First-principles data

Within PET-OMat-S (machine-learned potential), a (110)-oriented CsCl-type LiAg surface (Pm-3m) (film thickness 4.4 Å) is found to have a surface energy γ of 0.61 J/m^2.
Within DFT (LDA), Ga4P3As (R3m) is found to have a theoretical largest Eg near the Fermi energy of 1.074 eV and a theoretical HOMO-LUMO energy gap ΔEHL of 1.074 eV. Experiment gives GaP0.75As0.25 (alloy, F-43m) a band gap of 2.12 eV (300 K, indirect, single-crystal epitaxial film, optical measurement).
Within LDA (VWN), a (001)-oriented rock-salt SnTe surface (film thickness 9.4 Å) (remark: doubtful: it includes the strain energy of another functional's geometry) is found to have a surface energy γ of 0.34 J/m^2.
a (100)-oriented LaNi2B2C surface (I4/mmm) (film thickness 3.8 Å) was studied in r2SCAN+rVV10, where its N(E) within ~0.2 eV of EF equals 0.534 states/eV per atom.
Selenium incorporated on the nitrogen sublattice (Se_{N}) (next to 2 Ga and 2 In) in In2GaN2As (C2) (1/10 substitution) was studied in DFT-PBE, where its N(E) within ~0.4 eV of EF equals 0.123 states/eV per atom.
a (100)-oriented LiSnSb surface (Cmc21) (film thickness 4.3 Å) was studied in DFT-PBEsol, where its N(E) within ~0.2 eV of EF equals 0.459 states/eV per atom.
A neutral missing chlorine atom (v_{Cl}) in a sheet of Cu2WP2Cl2 (28 atoms/cell) was studied in PBEsol0, where its theoretical HOMO-LUMO energy gap ΔEHL equals 1.502 eV, its total magnetization of the cell equals 1 μB and its largest single-site spin moment (m_max) equals 0.434 μB.
a (100)-oriented Mg4PdZn surface (C2/m) (film thickness 10.0 Å) was studied in DFT-PBEsol, where its theoretical energy gap equals 0.00 eV.